Computed values

* Co3NiSi8 (R-3m): PBE+D2 calculated E_g 0.0 eV
* Cr5VC4 (P-3m1): PET-OMat-S (machine-learned potential) minimum optical phonon frequency ω_min at the Γ point (imaginary modes negative) -90.80 1/cm
* potassium bromide (F-43m): r²SCAN+D4 ΔE relative to the B1 phase 145.3 meV atom⁻¹
* Sn2CGe (Cm): DFT (PBE) D(E) averaged from about 0.2 eV below to about 0.2 eV above E_F 0.069 states/eV per atom